First-principles data

Task: estimate the HSE06 result for a Co interstitial defect in rhombohedral BaTiO<sub>3</sub> (remark: a lower state may be missing; less sure for a partly filled d or f shell; the host's gap is unsure; this method missed its lab check).
Answer: transition level above valence band (+3/+2) 1.84 eV, transition level below conduction band (+3/+2) 2.32 eV, transition level above valence band (+2/+1) 3.14 eV and transition level below conduction band (+2/+1) 1.02 eV

Task: estimate the HSE06 result for Al-site Au in InAl<sub>3</sub>P<sub>4</sub> in P-43m (atomically ordered alloy).
Answer: distance from the Au atom to its nearest neighbour, P (charge +1) 2.41 Å, displacement of the Au atom from the lattice site (charge +1) 0.08 Å, distance from the Au atom to its nearest neighbour, P (charge 0) 2.44 Å, displacement of the Au atom from the lattice site (charge 0) 0.04 Å, distance from the Au atom to its nearest neighbour, P (charge -1) 2.44 Å and displacement of the Au atom from the lattice site (charge -1) 0.00 Å

Task: estimate the r2SCAN+rVV10 result for iPrOH adsorbed on bare Al(111) (coverage 0.91 per nm², intact) (remark: this method missed its lab check).
Answer: adsorption energy (negative if bound) -0.69 eV

Q: What does DD-PBE0 on HSE06 geometries give for Ga-site In paired with a Ga monovacancy in wurtzite GaN in P6<sub>3</sub>mc (charge -1, spin 1, about Cs symmetry, nucleus: Ga with 4 N at 1.92 to 1.95 Å, 1.93 Å from the atom with the most spin, mean of 2 alike) (remark: the sign means little, as η is near 1)?
A: The quadrupole coupling eQVzz/h of ⁶⁹Ga is -9.56 MHz.

Q: What does PBE0-D3(BJ)/SMD//B3LYP-D4 give for the Si-O bond hydrolysis of Si(OH)<sub>3</sub>-OH with HF assistance in aqueous medium (1 M etchant, 3 more waters treated explicitly, associative channel) (remark: this method missed its lab check)?
A: The Gibbs energy of the reactant complex relative to the separated reactants (25 °C) is 13.8 kJ/mol, the Gibbs energy of the first transition state relative to the separated reactants (Si-O forms, 25 °C) is 67.6 kJ/mol, the Gibbs energy of the first intermediate relative to the separated reactants (adduct, 25 °C) is 64.2 kJ/mol, the Gibbs energy of the second intermediate relative to the separated reactants (adduct, 25 °C) is 78.5 kJ/mol, the Gibbs energy of the third intermediate relative to the separated reactants (adduct, 25 °C) is 63.9 kJ/mol and the Gibbs energy of the product complex relative to the separated reactants (25 °C) is 15.9 kJ/mol.

Q: What does HSE06 give for Y-site Sb in C-type Y<sub>2</sub>O<sub>3</sub> (Y site with 6 O ligands, mean bond length 2.28 Å, net spin moment 1 μB when the charge is -1 and 0 μB when it is -2) (remark: one charge is never the lowest (negative U))?
A: The transition level above valence band (-1/-2) is 4.20 eV and the transition level below conduction band (-1/-2) is 1.45 eV.

Task: estimate the HSEsol result for Hf-site In paired with an O monovacancy in monoclinic HfO<sub>2</sub> (most stable geometry for each charge state) (remark: not checked against measurements).
Answer: relaxation volume (charge -1, Fermi level at the valence band top) 1.7 Å³, relaxation volume (charge -1, Fermi level at the conduction band bottom) -0.1 Å³, slope of the formation energy with tensile biaxial strain in the (001) plane (charge -1, Fermi level at the valence band top) 4 meV/% and slope of the formation energy with tensile strain under uniaxial stress along [100] (charge -1, Fermi level at the valence band top) -21 meV/%

Task: estimate the r2SCAN+rVV10 result for a P atom (in a molecule with no bond to the surface; bonded to 4 O) of intact adsorbed PO(OMe)3 on α-cristobalite SiO2(101) with 4.9 single silanols per nm² (coverage 0.61 per nm²).
Answer: shortest bond length P-O 1.48 Å, longest bond length P-O 1.57 Å and height above the adsorbate-free surface's top heavy atom 2.5 Å

Task: estimate the HSE06 result for Si-site Sc paired with Si-site Ti in 4H-SiC (4H polytype, charge 0, spin 1/2, on the quasi-cubic site of Si and the quasi-cubic site of Si, about C1 symmetry, nucleus: Ti with 4 C at 1.93 to 2.02 Å, part of the defect, 5.13 Å from the atom with the most spin) (remark: transition-metal guests' couplings missed their lab check).
Answer: isotropic ⁴⁷Ti hyperfine coupling a 0.05 MHz and axial ⁴⁷Ti hyperfine coupling b (A∥ = a + 2b) 0.03 MHz

Q: What does r2SCAN+rVV10 give for an O atom (in Cl2OW; bonded to W) of reacted WOCl4 (split into Cl2OW (on Al and O) and 2 × Cl (on Al)) on bare α-Al2O3(0001) (coverage 0.73 per nm²) (remark: other products may be lower)?
A: The bond length O-W is 1.68 Å and the height above the adsorbate-free surface's top heavy atom is 2.4 Å.

Q: What does ωB97M-V/SMD//B3LYP-D4 give for the NH<sub>3</sub>-assisted hydrolysis of the Si–Si bond in the silicon cluster model SiH(SiH<sub>3</sub>)(OH)-SiH<sub>3</sub> in aqueous solution (1 M etchant, 3 more waters treated explicitly, associative channel) (remark: this method missed its lab check; the change with temperature is unreliable)?
A: The Gibbs energy barrier at 80 °C (largest rise from the reactants or any minimum reached first) is 62.8 kJ/mol and the log10 of the Eyring rate per bond in s⁻¹ (80 °C, 1 mol/L of etchant) is 3.6.

Q: What does HSE06 on r2SCAN+rVV10 geometries give for (Mg, Mo) co-doped monoclinic HfO<sub>2</sub> (P21/c) with 6.25% Mg and 6.25% Mo on the cation sites (fully relaxed Hf<sub>28</sub>Mg<sub>2</sub>Mo<sub>2</sub>O<sub>64</sub> supercell, one special quasi-random structure) (remark: not checked against measurements)?
A: The theoretical band gap (counting any defect levels) is 3.00 eV.

Task: estimate the PBEsol on HSE06 geometries result for In-site Mg paired with In-site Ti in c-In<sub>2</sub>O<sub>3</sub> (charge +1, spin 1/2, on the In site with 6 O at a mean 2.18 Å and the In site with 6 O at a mean 2.19 Å, about C1 symmetry, nucleus: Mg with 6 O at 2.07 to 2.48 Å, part of the defect, 2.48 Å from the atom with the most spin) (remark: a lower, rearranged state exists).
Answer: quadrupole coupling eQVzz/h of ²⁵Mg 6.82 MHz and net spin on the atom (in its Voronoi cell) -0.002 electrons

Task: estimate the HSE06 result for In-site Li in InAl<sub>3</sub>As<sub>4</sub> in P-43m (atomically ordered alloy) (remark: not converged with the cell's size; may be too deep).
Answer: zero phonon line (electron capture at charge -1) 1.59 eV, relaxation energy (electron capture at charge -1) 0.43 eV, mean phonon energy (electron capture at charge -1) 32 meV, lower bound on the Huang Rhys factor (electron capture at charge -1) 13.6, classical barrier to nonradiative capture (electron capture at charge -1) 0.77 eV and emission peak if radiative (electron capture at charge -1) 1.16 eV

Q: What does a collision-limit estimate on r2SCAN-D4//PBE0-D3(BJ) give for the gas-phase reaction [Y(OMe)3]2 → 2 Y(OMe)3 (remark: not checked against measurements)?
A: The log10 of an upper bound on the high-pressure rate constant in s⁻¹ (200 °C) is -7.5, the log10 of an upper bound on the high-pressure rate constant in s⁻¹ (300 °C) is -2.7 and the log10 of an upper bound on the high-pressure rate constant in s⁻¹ (400 °C) is 0.6.

Q: What does ωB97X-D3(BJ) give for the gas-phase protolysis WOClI3 + HI → WOI4 + HCl?
A: The activation entropy at 298 K and 1 bar (from separated reactants, singlet path) is -162.2 J/(mol K) and the zero-point contribution to the activation enthalpy (from separated reactants, singlet path) is -0.6 kJ/mol.

Q: What does DD-r2SCAN give for O-site N paired with O-site N in quartz-type GeO<sub>2</sub> (most stable geometry for each charge state) (remark: not checked against measurements)?
A: The relaxation volume (charge 0) is -20.4 Å³, the slope of the formation energy with tensile biaxial strain in the (001) plane (charge 0) is 104 meV/%, the slope of the formation energy with tensile strain under uniaxial stress along [100] (charge 0, minimum over orientations) is -31 meV/% and the slope of the formation energy with tensile strain under uniaxial stress along [100] (charge 0, maximum over orientations) is 113 meV/%.

Q: What does r2SCAN+rVV10 give for Zn-site La in MgZnSe<sub>2</sub> in P-4m2 (atomically ordered alloy)?
A: The Bader charge of the La atom (defect charge +1) is 1.85 e.

Task: estimate the optB86b-vdW on r2SCAN geometries result for vacancy-assisted Ge migration in Ti<sub>2</sub>AlC in P6<sub>3</sub>/mmc (occupying the Al lattice site, associated with a missing Al atom) (remark: not checked against measurements).
Answer: solute-vacancy binding energy (positive if they attract) 0.13 eV

Q: What does LAK on r2SCAN geometries give for an O atom (bonded to 1 In and 2 Ga at 1.82 to 2.14 Å) in amorphous phase of In-Ga-Zn-O with 1:2:1 cation stoichiometry (non-defective cell, melt-quench realization 8) (remark: such values missed their lab check; a learned potential made the glass)?
A: The quadrupole coupling C_Q of ¹⁷O is 4.23 MHz.

Q: What does TASK on r2SCAN geometries give for anatase TiO2 (I41/amd) with Si on 3.12% of the Ti sites (9.1×10²⁰ cm⁻³) (periodic array of neutral dopants, at the undoped r2SCAN lattice, no spin-orbit coupling) (remark: not checked against measurements)?
A: The shift of the valence band edge on doping (aligned at the host's cores) is 0.025 eV, the spectral weight kept by the valence band edge is 97 %, the share of the valence band edge on Si is 0.0 %, the shift of the conduction band edge on doping (aligned at the host's cores) is 0.046 eV, the spectral weight kept by the conduction band edge is 95 % and the share of the conduction band edge on Si is 0.0 %.

Q: What does binary-encounter-Bethe (BEB) theory on G0W0 levels//ωB97X-D3(BJ) give for gaseous AsO2 (name: arsenic dioxide) (remark: not checked against measurements)?
A: The electron energy at the peak of the ionization cross section is 86 eV.

Q: What does r2SCAN give for antipolar orthorhombic (Pbca) Hf0.5Zr0.5O2 with Zn on 3.12% of the cation sites and compensating vacancies on 1.56% of the O sites (clamped to the polar phase's (001) plane at +2% biaxial strain, in its own lowest orientation, one quasi-random Zr16Hf15ZnO63 cell) (remark: not checked against measurements)?
A: The shortest edge of the pseudocubic cell is 4.952 Å, the middle edge of the pseudocubic cell is 5.150 Å and the longest edge of the pseudocubic cell is 5.366 Å.

Task: estimate the RPBE result for Mg migration along the Σ5 (210)[001] symmetric tilt grain boundary in fcc Rh (remark: the same calculation in r2SCAN missed its lab check).
Answer: migration barrier of the pair of substitutional Mg and a vacancy on Rh sites (along [001]) 1.60 eV, migration barrier of the pair of substitutional Mg and a vacancy on Rh sites (along [1-20]) 1.87 eV, migration barrier of the Mg interstitial or interstitialcy (along [001]) 1.23 eV and migration barrier of the Mg interstitial or interstitialcy (along [1-20]) 1.54 eV